Calculated properties

Fe(110) on LiGaO2(010) (β-NaFeO2 structure) | r²SCAN+rVV10 (remark: this method failed a lab check: a work of adhesion's change between two substrates) | W_sep 1.89 J m-2 | W_adh (upper limit 2 × metal surface energy) 1.89 J m-2 | contact angle (CA) 110 °
HfGe2(021) (Cmcm)/LaLuO3(100) (Pnma) stack | r²SCAN+rVV10 with HSE06 band edges (remark: this method failed a lab check: a barrier's change between two metals on one substrate) | Schottky barrier Φn 3.25 eV | Schottky barrier Φp 3.31 eV
MoTe2(001) (P2_1/m) on top of YOF(01-12) (R-3m) | r²SCAN+rVV10 | shortest nearest-neighbor distance across the interface 3.23 Å | interface dipole potential step ΔV -0.05 eV
ScPd3(110) (Pm-3m)/Sc2Se3(001) (Fddd) stack | r²SCAN+rVV10 with HSE06 band edges (remark: this method failed a lab check: a barrier's change between two metals on one substrate) | Schottky barrier Φn 0.28 eV | Schottky barrier Φp 0.96 eV
Bi2O3(010) (P2_1/c)/LuNbO4(010) (C2/c) interface | r²SCAN+rVV10 with HSE06 band edges | valence band offset Ev(Bi2O3) − Ev(LuNbO4) 2.33 eV
TaN(100) (Fm-3m) on top of Si3N4(10-10) (P31c) | r²SCAN+rVV10 (remark: this method failed a lab check: work of separation) | W_sep 2.75 J m-2
Rh/Cd2SeTe(001) metal-semiconductor junction | r²SCAN with HSE06 band edges (remark: this method failed a lab check: a barrier's change between two contacts on one III–V crystal; this method failed a lab check: a barrier's change between two nitrides or other such compounds on Si or Ge) | Schottky barrier Φn 0.22 eV | Schottky barrier Φp 0.87 eV
Ta2Se(001) (P4/nmm) on top of BaNiF6(11-20) (R-3m) | r²SCAN+rVV10 | shortest nearest-neighbor distance across the interface 2.08 Å | interface dipole potential step ΔV -3.28 eV
largely disordered PbZr/a-Al2O3 interface | DFT (r2SCAN) (remark: a learned potential made the glass; this method failed its lab check) | effective work function (EWF) 3.412 eV
Si covered by a-Be0.5Lu0.5O0.76N0.33 | dielectric-dependent PBE0 (remark: a learned potential made the glass; this method failed its lab check) | theoretical gate dielectric bandgap 4.490 eV
Ag3In/6H-SiC(0001) metal-semiconductor junction | DFT (r2SCAN) | specific interfacial energy 1.79 J m-2
Sn(100) on Sc-ended ScB2(0001) (aluminium diboride structure) | r²SCAN+rVV10 | W_sep 2.57 J m-2 | W_adh (upper limit 2 × metal surface energy) 1.19 J m-2 | contact angle (CA) 0 ° | equilibrium interfacial distance d0 2.51 Å